Simulation summary

| Crystal | Symmetry | Functional | Result |
|---|---|---|---|
| AlAsIn$_{2}$P$_{2}$ | P3m1, No. 156 | MACE-MPA-0 (machine-learned potential) | elastic stiffness constant C$_{44}$ 23.63 GPa; Hill-averaged Poisson ratio 0.319; Vickers hardness H$_{V}$ from an empirical formula 4.220 GPa; longitudinal sound speed in the polycrystalline material 4.961 km/s; polycrystalline shear wave velocity 2.556 km/s; Debye temperature (elastic) 289.7 K |
| NbTi3N4 | P4/mmm | PET-MAD-S 1.6 (machine-learned potential) | heat of formation -1.77 eV per atom |